Within BEEF-vdW, Fe4ZnGa (space group #12) is found to have an average DOS within approximately ±0.2 eV of the Fermi level of 0.386 states/eV per atom, a spin polarization near the Fermi level of 16.76 % and a largest local spin magnetic moment μ_spin of 2.322 μB. Within DFT (PBEsol), the (110) CaPtAs surface (space group #26) (7.8 Å thick) is found to have a surface energy of 1.17 J m⁻². the (010) ordered GeS0.5Te0.5 surface (space group #11) (6.0 Å thick) was studied in HSE06 hybrid DFT, where its calculated Eg equals 1.31 eV. A neutral Se interstitial in ZrTiSi2Se2 (space group #99) (pure-element reservoirs, 48-atom supercell) was studied in DFT-LDA (remark: doubtful: it includes the strain energy of another functional's geometry), where its defect formation enthalpy ΔHf equals 4.00 eV. Cs4BeP2 (space group #166) was studied in DFT (PBEsol), where its incompressibility equals 16 GPa. the (001) BeAs2 surface (space group #14) (11.0 Å thick) was studied in MS2, where its ionization potential (IP) equals 5.27 eV. the (10-10) IrPt2 surface (space group #164) (12.0 Å thick) was studied in MS0, where its work function φ equals 5.62 eV. Within r2SCAN meta-GGA, the (001) FePTe surface (space group #14) (5.5 Å thick) is found to have a surface energy of 0.88 J m⁻². Within BEEF-vdW, a neutral H interstitial defect in mercury chromite (HgCr2O4) (space group #141) (pure-element reservoirs, 28-atom supercell) (remark: doubtful: it includes the strain energy of another functional's geometry) is found to have a defect formation enthalpy ΔHf of 1.72 eV. Within PET-OMat-S (machine-learned potential), the neutral Se vacancy in YTlSeTe (space group #187) (pure-element reservoirs, 32-atom supercell) is found to have a defect formation enthalpy ΔHf of 3.92 eV. The (100) surface of InBiO4 (space group Cmmm) (10.2 Å film) was studied in DFT (PBEsol), where its surface energy equals 1.35 J m⁻². Within HSE06 hybrid DFT, the (010) LaPTe surface (space group #62) (4.0 Å thick) (remark: doubtful: it includes the strain energy of another functional's geometry) is found to have a surface energy of 0.55 J m⁻². Within rev-vdW-DF2, ordered Hf0.2Ti0.8C (space group #12) is found to have an average DOS within approximately ±0.4 eV of the Fermi level of 0.158 states/eV per atom. Within rev-vdW-DF2, SnGeSeTe (space group Pm) (remark: doubtful: the gap is so narrow that the bands may be inverted) is found to have a directional harmonic mean hole mass ⟨1/mh*⟩⁻¹ of 0.222 mₑ. The (001) surface of Y3Se2S2 (space group C2/m) (6.8 Å film) was studied in WC (remark: doubtful: it includes the strain energy of another functional's geometry), where its surface energy equals 0.54 J m⁻². HfSnO4 (space group #119) was studied in DFT-LDA, where its calculated maximum gap around the Fermi energy equals 3.120 eV and its calculated HOMO-LUMO gap equals 3.120 eV. the (001) Sc2Ge surface (space group #129) (22.3 Å thick) was studied in HSE06 hybrid DFT, where its calculated Eg equals 0.00 eV. The (010) surface plane of calcium metaniobate (CaNb2O6) (space group #12) (3.8 Å thick) was studied in HSE06 hybrid DFT, where its surface energy equals 0.73 J m⁻². A substitutional Rh impurity at the Cu site in L12 AuCu3 (space group #221) (16.7% Rh doping) was studied in HISS, where its average DOS within approximately ±0.4 eV of the Fermi level equals 0.240 states/eV per atom. Mo2Co3Si4 (space group Imm2) was studied in SevenNet-0 (machine-learned potential), where its volume per atom equals 13.7 Å3/atom. the (100) Cd2HgS2Se surface (space group #36) (6.3 Å thick) was studied in DFT (PBEsol), where its surface energy equals 0.39 J m⁻². A substitutional Ta impurity at the Gd site (site 1 of 3) in monoclinic gadolinium oxide (sublattice concentration 1/12) was studied in N12 (remark: doubtful: it includes the strain energy of another functional's geometry), where its substitution energy E_sub equals 3.51 eV. Within HSE06 hybrid DFT, Ba2AlBiO6 (space group #225) is found to have a ΔHf of -2.29 eV atom⁻¹. Within MS0, Sn5Ge3Si4 (space group #6) is found to have an average DOS within approximately ±0.4 eV of the Fermi level of 0.069 states/eV per atom. Within DFT (PBEsol), Hf4IrAs (space group P4/mcc) is found to have an incompressibility of 150 GPa. Within GW (G₀W₀@PBE), NaSrBi (space group P-62m) is found to have a calculated minimum direct band gap of 0.718 eV. The neutral Mo vacancy in Ta3Mo (space group #71) (Ta-rich environment, 36 atoms per supercell) was studied in HSE06 hybrid DFT (remark: doubtful: it includes the strain energy of another functional's geometry), where its defect formation enthalpy ΔHf equals 2.93 eV. Within MS1, Zr substituting for Ga (4-fold site) in β-Ga2O3 (space group C2/m) (1 in 12) (remark: doubtful: it includes the strain energy of another functional's geometry) is found to have a substitution energy E_sub of -1.76 eV. Within HSE06 hybrid DFT, V substituting for Cu (site 2 of 2) in Cu3AsSe4 (space group I-42m) (16.7% V) is found to have an average DOS within approximately ±0.4 eV of the Fermi level of 0.093 states/eV per atom. the (11-20) TiNbMo surface (space group #156) (11.2 Å thick) was studied in HSE03+SOC (remark: doubtful: it includes the strain energy of another functional's geometry), where its surface energy equals 2.42 J m⁻². Within HSE06 hybrid DFT, the (11-20) surface of ScZrSnC (space group P-6m2) (5.0 Å film) is found to have an average DOS within approximately ±0.2 eV of the Fermi level of 0.467 states/eV per atom. rock salt gallium arsenide (space group #225) was studied in r2SCAN meta-GGA, where its lattice parameter along the a axis equals 5.331 Å, its theoretical density equals 6.340 g/cc, its mean distance to the closest neighbouring atom equals 2.666 Å and its average distance d_avg from As to the 6 nearest atoms equals 2.666 Å. Measurements on GaAs (zincblende, F-43m) find a density of 5.32 g/cm³ (300 K).